DFT results

optB88-vdW run on Ge5Sn in No. 4 (remark: doubtful: it includes the strain energy of another functional's geometry) finished: enthalpy of formation = 0.15 eV atom⁻¹
AM05 run on MgSc2Pd3 in No. 123, under 10 GPa pressure (remark: doubtful) finished: electronic DOS in a window of about ±0.2 eV centered on the Fermi energy = 0.477 states/eV per atom
r²SCAN run on MgIrNiGa in No. 119 finished: atomic volume = 13.4 Å3/atom
HSE06+BSE run on Sr2HgF6 in No. 71 finished: lowest direct exciton binding energy = 1.741 eV, index of refraction at 589 nm (excitons included) = 1.651
PET-OMAD-S (machine-learned potential) run on half-Heusler TiNiGe finished: atomic volume = 14.6 Å3/atom
PBEsol+DMFT run on VSnS2Se2 in P-3m1, +1% biaxial strain in the (0001) plane finished: computed energy band gap = 0.00 eV
HSE run on Ca2Zn3 in No. 164 finished: computed energy band gap = 0.00 eV
LC-ωPBE run on Ag2HgSiSe4 in No. 31, at the lattice parameters of Ag2HgSiS4 finished: computed energy band gap = 6.03 eV
r²SCAN run on WNb2C3 in Cm finished: density = 10.04 g cm⁻³, average nearest-neighbor distance = 2.215 angstrom, unit-cell parameter a = 7.686 angstrom, unit-cell parameter b = 3.000 angstrom, c-axis lattice parameter = 5.977 angstrom, conventional-cell β = 103.3 degrees
HISS run on PbMg4SeTe4 in No. 139 finished: atomic volume = 26.7 Å3/atom
rev-vdW-DF2 run on Zn2CdAl3Bi3Te3 in Cm (remark: doubtful: it includes the strain energy of another functional's geometry) finished: enthalpy of formation = -0.16 eV atom⁻¹
GGA-PBEsol run on Ga2InN2Sb in No. 8 finished: density = 6.583 g cm⁻³, average nearest-neighbor distance = 2.114 angstrom, unit-cell parameter a = 11.81 angstrom, unit-cell parameter b = 3.385 angstrom, c-axis lattice parameter = 5.567 angstrom, conventional-cell β = 113.7 degrees
MS-PBEl run on Au2In in No. 227 (remark: doubtful) finished: electronic DOS in a window of about ±0.2 eV centered on the Fermi energy = 0.432 states/eV per atom
HSE run on SnGe3Si6 in I-4m2 finished: effective mass of electrons = 0.27 m₀
DD-RSH-CAM run on ordered Hg0.25Cd0.75Te in No. 38, at the lattice parameters of HgZn3Te4 finished: computed energy band gap = 1.62 eV; vs lab value: Hg0.25Cd0.75Te (alloy, F-43m): optical gap 1.03 eV (film, electrodeposited, annealed at 300 C, optical absorption)
r2SCAN+D3(BJ) run on Al3As3Si3SeS2 in No. 157 finished: computed energy band gap = 1.29 eV
LDA+U run on ordered ZnSe0.5Te0.5 in No. 122 finished: effective mass of electrons = 0.09 m₀
HSE run on KAlTe2 in No. 122 finished: computed lowest direct bandgap = 2.968 eV
HSE run on LuAu2In2 in No. 139 finished: computed energy band gap = 0.00 eV
MACE-MPA-0+D3(BJ) (machine-learned potential) run on K2NiF4-type dicalcium silicate, +1.6% axial strain in the [110] direction finished: strain energy per atom = 2.504 meV per atom, σ (uniaxial, tension positive) = 4.605 GPa
GGA-PBEsol run on Ag2ZnTiS4 in No. 82 (remark: without LO-TO splitting) finished: top zone-centre optical mode = 403 cm^-1
HSE06+BSE run on rock-salt barium oxide, +0.8% axial strain in the [001] direction finished: index of refraction at 589 nm (excitons included) = 2.155; vs lab value: unstrained BaO (Fm-3m): refractive index 1.98 (at 589 nm, made by fusion)
MACE-MPA-0 (machine-learned potential) run on Ta2V2CN3 in No. 156 finished: c44 = 43.21 GPa, VRH Poisson's ratio = 0.360, v_L (polycrystal) = 6.304 km/s, speed of sound (shear waves, polycrystal) = 2.950 km/s, elastic Debye temperature θ_D = 459.2 K
r²SCAN run on Sr2ThS4 in No. 65 finished: computed energy band gap = 3.00 eV
MACE-MPA-0 (machine-learned potential) run on LiAgCaPbBr6 in No. 146 finished: elastic Debye temperature θ_D = 121.0 K
HSE run on SrO2 in Cmcm, +2.25% uniaxial strain along [001], other dimensions held finished: computed energy band gap = 4.39 eV
HSE run on 8H-zinc sulfide finished: computed energy band gap = 3.39 eV; vs lab value: band gap 3.83 eV (8H)
GGA-PBEsol run on Cs2MnCl4Br2 in I4/mmm finished: enthalpy of formation = -1.48 eV atom⁻¹
r²SCAN run on KLuSe2 in No. 164 finished: computed lowest direct bandgap = 2.935 eV
HSE run on Sc3HfCu2 in No. 123 finished: atomic volume = 19.5 Å3/atom
LDA run on PbS2 in I4/mcm, +2.4% uniaxial strain along [100] finished: atomic volume = 22.2 Å3/atom
r2SCAN+SOC run on TaRh2 in No. 63, -1.2% (010) biaxial strain finished: computed energy band gap = 0.00 eV